Simulation summary

| Formula | Space group | Method | Result | measured |
|---|---|---|---|---|
| alpha-germanium(II) telluride | R3m | optB86b-vdW | density 6.07 g/cc; decomposition energy (negative if stable) -56 meV atom⁻¹ | density = 6.19 g/cm³ (298 K) |
| triclinic CaTeF₆ | P1 | r²SCAN | density 3.91 g/cc; decomposition energy (negative if stable) 31 meV atom⁻¹; cohesion energy 4.16 eV/atom | - |
| La3H7 | P-3m1 | r2SCAN+rVV10 | density 5.30 g/cc; decomposition energy (negative if stable) 6 meV atom⁻¹; cohesion energy 3.64 eV/atom; density of states at the Fermi energy 0.22 per eV per atom | - |
| hexagonal BeNaBO₃ | P6₃/m | r²SCAN | density 2.50 g/cc; decomposition energy (negative if stable) 33 meV atom⁻¹; cohesion energy 5.86 eV/atom | - |
| YInGa2 | P4/mmm | r²SCAN | density 6.77 g/cc; decomposition energy (negative if stable) 66 meV atom⁻¹; density of states at the Fermi energy 0.36 per eV per atom | - |
| monoclinic mercury oxide | C2/c | rev-vdW-DF2 | density 10.58 g/cc; decomposition energy (negative if stable) -360 meV atom⁻¹ | HgO (Pnma): density = 11.14 g/cm³ (293 K, red form) |
| monoclinic TiZnK₂Se₄ | P2₁ | r2SCAN+rVV10 | density 3.60 g/cc; cohesion energy 3.61 eV/atom | - |
| Fe3GaH | Pm-3m | PBE | density 7.90 g/cc; decomposition energy (negative if stable) -7 meV atom⁻¹; cohesion energy 4.03 eV/atom; density of states at the Fermi energy 0.64 per eV per atom | - |
| hexagonal Mo₃BaN₆ | P6₃22 | r²SCAN | density 5.70 g/cc; cohesion energy 5.14 eV/atom; density of states at the Fermi energy 0.81 per eV per atom | - |
| CaPt4Si4 | I4/m | PBE | density 8.49 g/cc; decomposition energy (negative if stable) 165 meV atom⁻¹; cohesion energy 5.35 eV/atom; density of states at the Fermi energy 0.47 per eV per atom | - |
| Mg2Ge | Pnma | r²SCAN | density 3.36 g/cc; decomposition energy (negative if stable) 93 meV atom⁻¹; cohesion energy 2.69 eV/atom; density of states at the Fermi energy 0.11 per eV per atom | Mg2Ge (Fm-3m): density = 3.09 g/cm³ (298 K) |
| tetragonal TiThO₄ | I4₁/a | r²SCAN | density 7.27 g/cc; decomposition energy (negative if stable) 17 meV atom⁻¹; cohesion energy 7.41 eV/atom | - |
| HfS2 | I41/amd | r2SCAN+rVV10 | density 5.83 g/cc; decomposition energy (negative if stable) 118 meV atom⁻¹; cohesion energy 5.97 eV/atom | HfS2 (P-3m1): density = 6.03 g/cm³ |
| NaCuH3 | I4/mmm | r²SCAN | density 3.57 g/cc; cohesion energy 2.48 eV/atom; density of states at the Fermi energy 0.107 per eV per atom | - |
| cubic PdSb₃As₃P | Pm-3m | LDA | density 7.27 g/cc; density of states at the Fermi energy 0.42 per eV per atom | - |
| orthorhombic Ba₂GeS | Pnma | r2SCAN+rVV10 | density 4.86 g/cc; cohesion energy 4.43 eV/atom; density of states at the Fermi energy 0.081 per eV per atom | - |
| trigonal Mo₃HfN₄ | P-3m1 | PBE | density 10.31 g/cc; decomposition energy (negative if stable) 128 meV atom⁻¹; cohesion energy 6.40 eV/atom; density of states at the Fermi energy 0.34 per eV per atom | - |
| tetragonal RhBaSi₃ | I4mm | r²SCAN | density 5.56 g/cc; decomposition energy (negative if stable) 74 meV atom⁻¹; cohesion energy 4.84 eV/atom; density of states at the Fermi energy 0.34 per eV per atom | - |
| hexagonal TaScN₂ | P6₃/mmc | r²SCAN | density 9.83 g/cc; decomposition energy (negative if stable) -77 meV atom⁻¹; cohesion energy 7.26 eV/atom; density of states at the Fermi energy 0.01 per eV per atom | - |
| tetragonal FeNi₂LiO₄ | I4/mmm | r2SCAN+U | density 5.65 g/cc; decomposition energy (negative if stable) 7 meV atom⁻¹ | - |
| hexagonal CaNaBO₃ | P6₃/m | r²SCAN | density 2.67 g/cc; cohesion energy 5.71 eV/atom | - |
| cubic SnPb₆Na | Fm-3m | r2SCAN+rVV10 | density 9.85 g/cc; decomposition energy (negative if stable) 24 meV atom⁻¹; cohesion energy 2.95 eV/atom; density of states at the Fermi energy 0.46 per eV per atom | - |
| tetragonal PbCaTe₂ | P4/mmm | r2SCAN+rVV10 | density 6.28 g/cc; decomposition energy (negative if stable) 8 meV atom⁻¹; cohesion energy 3.78 eV/atom | - |
| trigonal Bi₂Cd₂LiRb | P-3m1 | PBEsol | density 6.71 g/cc; density of states at the Fermi energy 0.06 per eV per atom | - |